Computed values

F on O's site in amorphous InGaZnO4 of low density (4.75 g/cm³), at an O site originally bonded to Ga at 1.88 Å, Zn at 2.01 Å, In at 2.26 Å, In at 2.45 Å
functional: HSE
remark: a learned potential made the glass; not checked against measurements; one site in one model; includes a lasting rearrangement of the glass
Fermi level, counted upwards from the conduction band minimum, at which the ion takes two electrons and parts into a neutral O vacancy and a distant ion (charge +1): 0.55 eV